Computed values

In6N2P3Sb (space group Pm), +0.5% biaxial strain in the (010) plane
functional: DFT (PBEsol)
cell volume per atom: 22.9 Å3/atom

Cs2RbIrF6 (space group I4/m)
functional: v2-sregTM
calculated minimum vertical band gap: 2.844 eV

Pt5FeZn4 (space group P4/mmm)
functional: PET-OMat-S (machine-learned potential)
cell volume per atom: 14.5 Å3/atom

KZn4P3 (space group R-3m)
functional: TASK
calculated energy gap: 1.00 eV

MoSbF6 (space group R-3)
functional: r2SCAN meta-GGA
cell volume per atom: 15.5 Å3/atom

Mo7Ru (space group Im-3m)
functional: HISS
D(E) averaged from about 0.2 eV below to about 0.2 eV above EF: 0.730 states/eV per atom
G_Hill: 130.1 GPa
Young's modulus E in the Hill approximation: 341.8 GPa
single-crystal elastic constant C11: 523.6 GPa
single-crystal elastic constant C12: 196.4 GPa
single-crystal elastic constant C44: 111.6 GPa

Ta2TiSiC4 (space group P3m1), P3m1-ordered, unlike-pair fraction 20%
functional: v2-sregTM
D(E) averaged from about 0.4 eV below to about 0.4 eV above EF: 0.282 states/eV per atom

Ti2Pt3S6Se4 (space group P3m1)
functional: r2SCAN+D3(BJ)
ρ_calc: 6.554 g cm⁻³
average nearest-neighbor distance: 2.452 angstrom
unit-cell edge length a: 3.555 angstrom
unit-cell parameter c: 27.53 angstrom
Ti-site bond length averaged over the 6 nearest neighbours: 2.503 angstrom

Ag2Sn5 (space group C2/m)
functional: PET-OMat-S (machine-learned potential)
remark: doubtful
softest optical mode frequency at q = 0 (negative if unstable): 18.71 cm⁻¹

Sn3Si (space group I-42d)
functional: HSE06 hybrid DFT
cell volume per atom: 24.4 Å3/atom

FeN3O3Br (space group P63mc), under 1 GPa
functional: vdW-DF-C09
calculated minimum vertical band gap: 1.230 eV

SnPt2Se6 (space group C2/m)
functional: HSE06+D3(BJ)
average electron effective mass: 0.41 mₑ

TaSn2PtS8 (space group P2/m), (001) biaxial strain, ε = -0.5%
functional: rev-vdW-DF2
cell volume per atom: 21.2 Å3/atom

Ta6PtAl (space group Pm-3), fixed V6PtAl cell
functional: r2SCAN meta-GGA
D(E) averaged from about 0.2 eV below to about 0.2 eV above EF: 1.050 states/eV per atom
G_Hill: 173.0 GPa
Young's modulus E in the Hill approximation: 465.6 GPa
single-crystal elastic constant C11: 856.6 GPa
single-crystal elastic constant C12: 323.8 GPa
single-crystal elastic constant C44: 128.7 GPa

RbMgCrCl6 (space group P312), spins alternating (0001) planes
functional: B3LYP
calculated energy gap: 4.48 eV

Hf4PtPd (space group P4/mmm), +1.5% biaxial strain parallel to (001), zero out-of-plane strain
functional: r2SCAN meta-GGA
remark: doubtful
energy difference ΔE with respect to the unstrained lattice: 9.320 meV/atom

AlN (space group Fm-3m), -3% uniaxial strain along [110]
functional: HSE06 hybrid DFT
remark: doubtful
average electron effective mass: 0.36 mₑ

PbHg4S3Se2 (space group Imm2)
functional: HSE06 hybrid DFT
enthalpy of formation: -0.27 eV/atom

GeCl2Br2 (space group C2/c), at 6 GPa
functional: MVS
calculated minimum vertical band gap: 4.291 eV

RuTi2O6 (space group P312), fixed TaTi2O6 cell
functional: DFT (PBEsol)
D(E) averaged from about 0.2 eV below to about 0.2 eV above EF: 0.398 states/eV per atom
degree of spin polarisation around EF: -66.31 %
largest single-site spin moment (m_max): 1.243 μB

rock-salt BaO (space group Fm-3m)
functional: r2SCAN meta-GGA
cell volume per atom: 21.3 Å3/atom

MoMnGaC (space group P-3m1)
functional: r2SCAN meta-GGA
enthalpy of formation: -0.18 eV/atom

Rb2MgF2I2 (space group I4/mmm)
functional: DFT (PBEsol)
G_Hill: 9.04 GPa
Young's modulus E in the Hill approximation: 23.46 GPa
single-crystal elastic constant C11: 35.81 GPa
single-crystal elastic constant C12: 33.52 GPa
single-crystal elastic constant C13: 7.13 GPa

WNi2 (space group I4/mmm)
functional: r2SCAN+rVV10
D(E) averaged from about 0.2 eV below to about 0.2 eV above EF: 0.522 states/eV per atom
avg. Fermi velocity vF: 1.913 10⁵ m/s

NiPtIr12 (space group P-1)
functional: GFN1-xTB (tight binding)
cell volume per atom: 15.4 Å3/atom

Ge3Si3N8 (space group C2)
functional: GW (G₀W₀@r2SCAN)
calculated energy gap: 4.98 eV

Hg7S2Se2Te3 (space group R3m)
functional: PBEsol+D3(BJ)
remark: doubtful: it includes the strain energy of another functional's geometry
enthalpy of formation: -0.10 eV/atom

Ni8Li (space group I4/mmm)
functional: DFT (PBEsol)
cell volume per atom: 10.4 Å3/atom

Ti2Se3 (space group R-3m), -1% [11-20] uniaxial strain
functional: BEEF-vdW
D(E) averaged from about 0.2 eV below to about 0.2 eV above EF: 1.079 states/eV per atom
energy difference ΔE with respect to the unstrained lattice: 0.735 meV/atom
axial stress under uniaxial loading (tensile positive): -0.806 GPa

Si2H8N2 (space group P21/c)
functional: HSE06+D3
remark: doubtful
harmonic average of the effective mass of holes over crystal directions: 4.464 mₑ

C8H21NO4S (space group P-1)
functional: rVV10
enthalpy of formation: -0.44 eV/atom

V5Ta (space group P-62m)
functional: SevenNet-0 (machine-learned potential)
softest optical mode frequency at q = 0 (negative if unstable): 71.33 cm⁻¹